First-principles data

Ge2BiSbTe5 (No. 160) by r²SCAN+rVV10 (remark: doubtful: it includes the strain energy of another functional's geometry) -> formation energy -0.11 eV atom⁻¹
Hf2Mo3C5 (R-3m) by PET-MAD-S 1.6 (machine-learned potential) -> formation energy -0.43 eV atom⁻¹
Hf3Si3N8 (No. 146) by PET-OMAD-S (machine-learned potential) -> formation energy -1.28 eV atom⁻¹
SbNiO3 (No. 99) by rev-vdW-DF2 -> formation energy -1.06 eV atom⁻¹